Formula, Case, Theory, Remark, Lowest-formation-energy charge state with the Fermi level at the valence band edge of amorphous InGa3Zn2O8 [e], Thermodynamically stable charge state for EF at the a-InGa3Zn2O8 CBM [e]
interstitial O atom in the vicinity of the a-Al2O3/a-InGa3Zn2O8 interface, "0.9 Å into the amorphous InGa3Zn2O8 from interface 2, bonded to 1 Al + 1 In + 1 O at charge +2, bonded to 1 Ga + 1 In + 1 Zn at charge -2", r2SCAN meta-GGA, one site in one model; shallow levels aren't counted; includes a wider rearrangement of the stack; the defect moves or rebonds away from this site; its depth differs with its charge, 0.00, -2
near-interface W_Ga plus H in an a-HfO2/a-InGa3Zn2O8 stack, 5.8 Å into the amorphous InGa3Zn2O8 from interface 1, HSE06 hybrid DFT, one site in one model; shallow levels aren't counted; includes a wider rearrangement of the stack, 4, 3